Simulation summary

compound	symmetry	case	method	electron affinity [eV]	experimental value
zinc-blende gallium phosphide(110) slab	F-43m	film thickness 7.7 Å	LDA	4.39	electron affinity 3.45 eV (single crystal, (110) face, cleaved surface, approximate preliminary value, photoemission)